First-principles data

crystal  symmetry  case  theory  remark  result
alpha-Al<sub>2</sub>O<sub>3</sub>  -  (Mg<sub>Al</sub> + H<sub>i</sub>) complex, charge -1, spin 1/2, about C3 symmetry, nucleus: O with 4 Al at 1.88 to 1.99 Å and 1 H at 2.03 Å, 2.03 Å from the atom with the most spin, mean of 3 alike  DD-PBE0 on HSE06 geometries  this charge is never the stable one  a<sub>iso</sub>(¹⁷O) -41.8 MHz; b(¹⁷O) in A∥ = a + 2b -9.93 MHz; oxygen-17 quadrupole coupling constant (QCC) 2.30 MHz; Voronoi spin population of the atom 0.053 electrons
the third intermediate in the aqueous cleavage of the Si-O bond of Si(OH)F2-OH by F⁻  -  3 further explicit waters, etchant at 1 mol/L, associative path; at this point: adduct  B3LYP-D4/C-PCM  -  silicon–oxygen separation along the bond to the leaving group 2.042 Å
an O vacancy with added H near the interface of amorphous Al2O3 on amorphous InGaZnO4  -  2.0 Å into the amorphous Al2O3 from interface 1  HISS  one site in one model; shallow levels aren't counted; the passivant doesn't stay bonded at the defect; includes a wider rearrangement of the stack; its depth differs with its charge  charge state stable throughout the band gap of amorphous InGaZnO<sub>4</sub> 3 e
Ni<sub>3</sub>Al  Pm-3m  B<sub>i</sub> defect, most stable site, B next to 6 Ni  r²SCAN  run without spin, though r2SCAN would give the crystal moments  shortest B-Ni interatomic distance 1.88 Å; distance from B to the nearest ideal Ni lattice site 1.76 Å
interstitial hydrogen in an a-Al<sub>2</sub>O<sub>3</sub> stack contacted on both sides by TiN(001) electrodes, with an O excess of 5.2 nm⁻²  -  8.4 Å from the electrode's outer plane at interface 1, in the amorphous Al2O3, 8.6×10¹³ per cm²  LAK  one site in one model  equilibrium defect charge state at the electrode's Fermi level 1 e; Bader electron transfer from the defect to the electrode 0.38; net atomic charge of H from Bader analysis 0.62 e
C49-ZrSi<sub>2</sub>(001)/F (7.3 nm⁻²)/C49-ZrSi<sub>2</sub>(001) structure  -  listed from the bottom up, close-packed rows parallel  PBEsol + Landauer transport  the same calculation in r2SCAN missed its lab check on sharp joins of pure metals; an idealized interface; may not be converged; a lower structure may exist  specific resistance (resistance × area) 8.62 fΩ m²; R̄ 76.7 %; Landauer conductance divided by cross-sectional area 0.08893 ×10¹⁵ S/m²
gas-phase dissociative electron attachment e⁻ + MoCl4(NMe2) → MoCl4⁻ + NMe2  -  -  ωB97M-V//ωB97X-D3(BJ)  not checked against measurements; far from the other functionals  thermochemical threshold E<sub>th</sub>(0 K) -1.29 eV
AlCl3 on Si(111) whose top Si atoms each carry one OH  -  adsorbed without dissociation, 0.87/nm²  RPA@PBEsol//r2SCAN+rVV10  not checked against measurements; an idealized termination; counts from the monomer, though the vapour can be largely dimers  adsorption energy, defined as E(adsorbate/surface) − E(surface) − E(free adsorbate) -1.67 eV
gas-phase ion-pair formation e⁻ + TaCl5(SMe2) → TaCl5⁻ + Me2S⁺ + e⁻  -  -  B2GP-PLYP-D3(BJ)//ωB97X-D3(BJ)  not checked against measurements  thermochemical threshold E<sub>th</sub>(0 K) 7.14 eV
amorphous Ga-Zn oxide (Ga:Zn = 1:1)  -  H atom (neighbours Ga at 1.70 Å (which has 3 O), Ga at 1.75 Å (2 O); nearest O at 2.72 and 2.80 Å) at an O vacancy holding one H (charge 0; as H on metal; the missing O was bonded to 2 Ga and 1 Zn; nearest metals Ga at 1.6 Å, Ga at 1.9 Å, Zn at 2.5 Å, Zn at 3.0 Å and Zn at 3.3 Å)  HSE06 on r2SCAN geometries  a learned potential made the glass; this form is never the stable one in HSE06  s-orbital spin population in the atom's PAW sphere 0.029 electrons
W (110), bare  -  full inhibitor layer of CF3C2H4SH (bound by CF3C2H4SH → C3H4SF3* + ½ H2), 1.48 nm² cell, 6.1 molecules per nm²  r2SCAN+rVV10  its electronic state is in doubt  surface work function 5.39 eV
gas-phase ion-pair formation e⁻ + MoMe(CO)3 → MoMe(CO)2⁻ + CO⁺ + e⁻  -  -  ωB97M-V//ωB97X-D3(BJ)  not checked against measurements; unsure, as CCSD(T) disagrees; a ground state's spin is unsure  thermochemical threshold E<sub>th</sub>(0 K) 14.23 eV